According to DFT-r2SCAN, stannite Ag2CoSnS4 has an E_form of -0.37 eV atom⁻¹.
At the PET-MAD-S 1.6 (machine-learned potential) level, Na2CdSiSe4 (I-42m, No. 121) shows an E_form of -0.90 eV atom⁻¹.